1. KLaTiO4 [#129], under biaxial strain of -1.6% in the (001) plane: LDA orientationally averaged effective hole mass (harmonic average) 3.606 m_0
2. ordered Sc0.5Al0.5N [#12]: PBE average electron effective mass 0.57 m_0